the gas-phase reaction AlEtCl2 → AlHCl2 + C2H4 was studied in transition-state theory on PBE0-D3(BJ) (remark: not checked against measurements), where its base-10 logarithm of the high-pressure limiting rate constant (in s⁻¹) at 200 °C equals -4.3, its base-10 logarithm of the high-pressure limiting rate constant (in s⁻¹) at 300 °C equals -1.3 and its base-10 logarithm of the high-pressure limiting rate constant (in s⁻¹) at 400 °C equals 0.8.
Within transition-state theory on PBE0-D3(BJ), the gas-phase reaction Sn(NHMe)4 → SnH(NHMe)3 + HN=CH2 (remark: not checked against measurements) is found to have a base-10 logarithm of the high-pressure limiting rate constant (in s⁻¹) at 200 °C of -12.1, a base-10 logarithm of the high-pressure limiting rate constant (in s⁻¹) at 300 °C of -7.6 and a base-10 logarithm of the high-pressure limiting rate constant (in s⁻¹) at 400 °C of -4.5.
Within transition-state theory on ωB97M-V, the gas-phase reaction SiH2Br2 → SiHBr + HBr (remark: not checked against measurements) is found to have a base-10 logarithm of the high-pressure limiting rate constant (in s⁻¹) at 200 °C of -16.0, a base-10 logarithm of the high-pressure limiting rate constant (in s⁻¹) at 300 °C of -10.7 and a base-10 logarithm of the high-pressure limiting rate constant (in s⁻¹) at 400 °C of -7.0.
Within transition-state theory on ωB97M-V//PBE0-D3(BJ), the gas-phase reaction SeH(NCO) → Se + HNCO (remark: not checked against measurements; the products need a change of spin) is found to have a base-10 logarithm of the high-pressure limiting rate constant (in s⁻¹) at 200 °C of -6.5, a base-10 logarithm of the high-pressure limiting rate constant (in s⁻¹) at 300 °C of -3.0 and a base-10 logarithm of the high-pressure limiting rate constant (in s⁻¹) at 400 °C of -0.6.